DFT results

1. Ag₃La₃Zn₈ [No. 12], neutral Zn-on-La antisite defect (site 1 of 2), 28-atom simulation cell: HSE mean density of states in a window of roughly ±0.4 eV centred on EF 0.411 states/eV per atom
2. BiMgO₆Rh₂ [No. 146], C atom occupying an O lattice site (3-fold site), 1 in every 24 substituted: HSE (remark: doubtful: the cells may differ in a second way, such as a distortion that only some of them made, so their differences needn't come from the stated change) mean density of states in a window of roughly ±0.4 eV centred on EF 0.090 states/eV per atom